Q: What does rMS-RPBEl give for TaMoZn4 [F-43m] (on the lattice of ZrMoZn4)?
A: The DOS within ~0.2 eV of E_F is 0.425 states/eV per atom.

Task: estimate the HISS+SOC result for In3Al2AsN2P2 [Cm, monoclinic] (remark: doubtful: so small a gap may close between the k-points).
Answer: calculated VBM–CBM gap 0.06 eV

Q: What does evGW@r²SCAN give for Cs2NaInH6 [Fm-3m, cubic]?
A: The calculated VBM–CBM gap is 3.77 eV.

Task: estimate the r2SCAN meta-GGA result for TaVS5 [P-1, triclinic].
Answer: bulk modulus B 44 GPa

Task: estimate the Stillinger-Weber (force field) result for CdHgZn2S4 [R3m, rhombohedral] (ε = -4.5% along [11-20], all other strain components zero) (remark: without LO-TO splitting).
Answer: maximum zone-center phonon frequency (no LO-TO splitting) 472 1/cm

Task: estimate the M06-SX result for SnGe3C2 [P3m1, trigonal] (at p = 7.5 GPa).
Answer: calculated VBM–CBM gap 0.00 eV

Task: estimate the HSE06 hybrid DFT result for BaPd [P6_3/mmc, hexagonal].
Answer: formation energy from the elements -0.68 eV per atom

Q: What does DFT (PBEsol) give for BaMg2Zn2 [I4/mmm, tetragonal]?
A: The bulk modulus B is 36 GPa.

Task: estimate the HSE06 hybrid DFT result for ZrMoSe3Te [P3m1, trigonal] ([1-100], [0001] shear strain component = +3%).
Answer: calculated VBM–CBM gap 0.00 eV

Q: What does r²SCAN+D3(BJ)-ATM give for ReMoS3Te [P3m1] (at 1.5 GPa)?
A: The DOS within ~0.2 eV of E_F is 0.382 states/eV per atom.

Task: estimate the DFT-LDA result for zinc-blende ZnSe [F-43m] (-1.5% uniaxial strain along [001]).
Answer: min. optical phonon freq. at Γ (imag. as negative) 218.6 1/cm

Task: estimate the DFT (PBEsol) result for InGaAlPAs2 [Cm, monoclinic] (remark: doubtful).
Answer: ε_s 13.9